Simulation summary

DFT (r2SCAN) run on triclinic Cs2H2SSe (space group P-1), P-1 atomic arrangement with 0% mixed pairs (remark: doubtful: a label or description may not fit the structure that was computed) finished: enthalpy of formation = -0.89 eV atom⁻¹
hybrid DFT (HSE06) run on Hg2Ge2As3P (space group C2) (remark: doubtful: it includes the strain energy of another functional's geometry) finished: enthalpy of formation = -0.03 eV atom⁻¹
PET-MAD-S 1.6 (machine-learned potential) run on rhombohedral NbSi6C3Ge4 (space group R3m) finished: enthalpy of formation = 0.28 eV atom⁻¹
DFT (PBEsol) run on monoclinic Sc2IrNi2Pt intermetallic (space group C2/c) finished: enthalpy of formation = -0.75 eV atom⁻¹
DFT (r2SCAN) run on orthorhombic silver germanide (Ag5Ge) (space group Amm2) finished: enthalpy of formation = 0.10 eV atom⁻¹
SevenNet-l3i5 (machine-learned potential) run on Zn6Se4TeS (space group C222) finished: enthalpy of formation = -0.68 eV atom⁻¹
MACE-MPA-0 (machine-learned potential) run on trigonal titanium copper boride (TiCuB) (space group P-3m1) finished: enthalpy of formation = -0.46 eV atom⁻¹
DFT-LDA run on tetragonal LaPt2Ni intermetallic (space group P4/mmm) finished: enthalpy of formation = -0.58 eV atom⁻¹
r2SCAN+rVV10 run on rhombohedral PbSrSTe (space group R3m) finished: enthalpy of formation = -1.42 eV atom⁻¹
PET-OMat-S (machine-learned potential) run on monoclinic C2HgN2Se2 (space group P2_1/c) (remark: doubtful: it includes the strain energy of another functional's geometry) finished: enthalpy of formation = 0.34 eV atom⁻¹
TM run on tetragonal LaAu4In3 intermetallic (space group P4/mmm) finished: enthalpy of formation = -0.28 eV atom⁻¹
DFT-LDA run on tetragonal Ti3Ir intermetallic (space group P4/mmm) (remark: doubtful: it includes the strain energy of another functional's geometry) finished: enthalpy of formation = -0.52 eV atom⁻¹
PET-OMAD-S+D3(BJ) (machine-learned potential) run on rhombohedral sodium yttrium chloride (Na3YCl6) (space group R-3) finished: enthalpy of formation = -2.12 eV atom⁻¹
DFT (PBEsol) run on monoclinic BaGeAs2O8 (space group C2/m) finished: enthalpy of formation = -1.74 eV atom⁻¹
hybrid DFT (HSE06) run on trigonal Mo2Sn3S6Se4 (space group P3m1) (remark: doubtful: it includes the strain energy of another functional's geometry) finished: enthalpy of formation = -0.33 eV atom⁻¹
DFT (PBEsol) run on monoclinic potassium tin oxide (K2Sn2O5) (space group C2/m) finished: enthalpy of formation = -1.58 eV atom⁻¹
OFR2 run on orthorhombic indium gallium aluminum antimonide (In3GaAlSb5) (space group Imm2) (remark: doubtful: it includes the strain energy of another functional's geometry) finished: enthalpy of formation = -0.17 eV atom⁻¹
hybrid DFT (HSE06) run on orthorhombic CaIrIn intermetallic (space group Pnma) finished: enthalpy of formation = -0.47 eV atom⁻¹
GAM run on hexagonal V4C2AsSe (space group P-6m2) finished: enthalpy of formation = -0.09 eV atom⁻¹
DFT (r2SCAN) run on orthorhombic BAl3N2As2 (space group Cmm2) finished: enthalpy of formation = -0.46 eV atom⁻¹
SG4 run on K2ScAlF4Cl4 (space group I4/mmm) finished: enthalpy of formation = -2.66 eV atom⁻¹
mBEEF run on triclinic C10H6I2N2O4 (space group P-1) (remark: doubtful: it includes the strain energy of another functional's geometry) finished: enthalpy of formation = -0.28 eV atom⁻¹
MS0 run on orthorhombic LaRuIrAsP (space group C222) (remark: doubtful: it includes the strain energy of another functional's geometry) finished: enthalpy of formation = -0.88 eV atom⁻¹
DFT (PBEsol) run on Co3NiGa2 (space group P-3m1) finished: enthalpy of formation = -0.21 eV atom⁻¹